Simulation summary

At the LDA level, a neutral Cu vacancy in CuIn2 (I41/acd) (24-atom cell, In-rich) (remark: doubtful: it includes the strain energy of another functional's geometry) shows a ΔE_f of 0.38 eV. At the HSE06 level, the (110) surface of Cu2HfSe2Te (C2/m) (11.5 Å film) shows a theoretical smallest valence-to-conduction band gap at the same k-point of 1.823 eV.